Computed values

We ran r²SCAN on substitutional zirconium on the manganese site (next to 4 Co and 4 Mn) in Mn2CoAl [F-43m] (1/16 substitution) and found that its M_tot per cell is 61 μB and its maximum local spin moment is 3.734 μB.